DFT results

When electrons in LaAgF4 (P4/mmm, No. 123) is calculated with r2SCAN + spin-orbit coupling, the Seebeck coefficient (1e+18 cm⁻³ doping, 600 K) is -512 uV/K, the Seebeck coefficient (1e+19 cm⁻³ doping, 600 K) is -316 uV/K and the Seebeck coefficient (1e+20 cm⁻³ doping, 600 K) is -138 uV/K.

We ran r²SCAN on SrPdPt2O6 (Cmmm) (at 600 K) and found that its wavenumber below which modes carry 50% of the heat in a polycrystal with 100 nm grains is 106 cm^-1 and its wavenumber below which modes carry 90% of the heat in a polycrystal with 100 nm grains is 375 cm^-1.

When Al2Si4O10(O2) (P-1, No. 2) is calculated with HSE, the electronic part of the relative permittivity (εel) is 2.38, the index of refraction (n) is 1.54, the double refraction is 0.016, the sub-bandgap reflectance is 0.045 and the electronic polarisability is 16.1 Å³ per formula unit.

When CuMgVO4 (Cmcm) is calculated with r2SCAN + spin-orbit coupling (remark: The undoped crystal's own electrons and holes change the coefficient by 10 μV/K or more up to 10¹⁸ per cm³ at 900 K, and the second set's often at heavier doping and lower temperature too. Those values hang on the gap, and on giving electrons and holes the same relaxation time. r2SCAN usually makes a gap too narrow. HSE06 gives these bands a gap of 2.62 eV), the undoped Seebeck coefficient at 600 K in the density-of-states scattering model is 166 uV/K and the undoped Seebeck coefficient at 900 K in the density-of-states scattering model is 95 uV/K.

When Cu3NbTe3Se (R3m, No. 160) is calculated with r2SCAN+rVV10 and r2SCAN, the elastic stiffness constant C11 is 78.5 GPa, the elastic stiffness constant C12 is 24.9 GPa, the elastic stiffness constant C13 is 20.7 GPa, the elastic stiffness constant C33 is 65.2 GPa, the elastic stiffness constant C44 is 24.7 GPa and the elastic stiffness constant C14 is 1.6 GPa.

When BaSrCu2Se2F2 (P4mm, No. 99) is calculated with r²SCAN, the square root of the c-axis mean-square displacement (MSD) of Se at 298 K is 0.121 Å, the root-mean-square displacement of selenium perpendicular to the c axis at 298 K is 0.108 Å, the square root of the c-axis mean-square displacement (MSD) of F at 298 K is 0.113 Å and the root-mean-square displacement of fluorine perpendicular to the c axis at 298 K is 0.105 Å.

We ran r²SCAN on Bi2Te2O7 (C2/m, No. 12) (remark: has imaginary modes; without LO-TO splitting) and found that its highest-frequency Γ mode without LO–TO splitting is 713 cm^-1.

When CaVO2 (R-3m) is calculated with r2SCAN+U, the Ca phonon band center is 261 cm^-1, the V phonon band center is 244 cm^-1 and the O phonon band center is 407 cm^-1.

We ran r2SCAN and r2SCAN+rVV10 on Zn3In2Te6 (R3, No. 146) (remark: signs depend on the cell's orientation) and found that its clamped-ion electro-optic coefficient r33 is -7.04 pm/V, its clamped-ion electro-optic coefficient r13 is 1.75 pm/V, its clamped-ion electro-optic coefficient r51 is 1.77 pm/V, its clamped-ion electro-optic coefficient r11 is -0.80 pm/V, its clamped-ion electro-optic coefficient r41 is 0.00 pm/V and its clamped-ion electro-optic coefficient r22 is 0.04 pm/V.

We ran r2SCAN+rVV10 on Sr5Bi2O2 (P4/mmm, No. 123) (evaluated at temperature T = 300 K) and found that its cubic-to-harmonic force ratio in percent at classical thermal displacements is 17, its Γ_4ph as a percentage of Γ_total for heat-carrying phonons is 8 and its wave-like tunneling share of κL in percent is 6.

When palladium(II) nitrate (P2_1/c, No. 14) is calculated with r2SCAN + spin-orbit coupling, the 900 K thermoelectric power (TEP) without doping is 641 uV/K.

When SrMgCoF6 (P-31c) is calculated with r2SCAN+U, the one-dimensional rms displacement of Sr atoms at 0 K is 0.042 Å, the one-dimensional rms displacement of Mg atoms at 0 K is 0.052 Å, the one-dimensional rms displacement of Co atoms at 0 K is 0.044 Å and the one-dimensional rms displacement of F atoms at 0 K is 0.066 Å.

When Ag3AuO2 (R-3m) is calculated with r²SCAN, the specific heat at constant volume at 298 K is 0.234 J/(g K).

When CaAuP (P63/mmc) is calculated with r2SCAN + spin-orbit coupling (remark: The undoped crystal's own electrons and holes change the coefficient by 10 μV/K or more up to 10²⁰ per cm³ at 300 K, up to 10²⁰ at 600 K and up to 10²⁰ at 900 K, and the second set's often at heavier doping and lower temperature too. Those values, of which some even have their sign reversed, hang on the overlap, and on giving electrons and holes the same relaxation time. r2SCAN can close a real gap), the equilibrium electron-hole pair density of the undoped crystal at room temperature is 5.3e+19 cm^-3, the equilibrium electron-hole pair density of the undoped crystal at 600 K is 9.9e+19 cm^-3 and the equilibrium electron-hole pair density of the undoped crystal at 900 K is 1.6e+20 cm^-3.

We ran r²SCAN on HoWO4Cl (C2/m, No. 12) and found that its high-frequency edge of the phonon DOS is 1014 cm^-1, its maximum longitudinal phonon frequency at the Gamma point is 1009 cm^-1, its average phonon frequency is 331 cm^-1, its equivalent Debye temperature for the first phonon frequency moment is 635 K, its largest gap in the vibrational density of states (VDOS) is 378 cm^-1 and its phonon zero-point energy EZP is 61.6 meV per atom.

When holes in Al2SbAs (P-4m2, No. 115) is calculated with r2SCAN + spin-orbit coupling (remark: The undoped crystal's own electrons and holes change the coefficient by 10 μV/K or more up to 10¹⁸ per cm³ at 900 K, and the second set's often at heavier doping and lower temperature too. Those values hang on the gap, and on giving electrons and holes the same relaxation time. r2SCAN usually makes a gap too narrow. HSE06 gives these bands a gap of 1.14 eV), the Seebeck coefficient (1e+18 cm⁻³ doping, 900 K) is 598 uV/K, the Seebeck coefficient (1e+19 cm⁻³ doping, 900 K) is 427 uV/K, the Seebeck coefficient (1e+20 cm⁻³ doping, 900 K) is 247 uV/K and the Seebeck coefficient (1e+21 cm⁻³ doping, 900 K) is 115 uV/K.